| Compound | Space group | Functional | Remark | Hole conductivity effective mass (directional harmonic mean) [m_e] |
|---|---|---|---|---|
| triclinic Lu<sub>3</sub>CuO<sub>6</sub> | P-1, triclinic | r2SCAN | doubtful | 1.327 |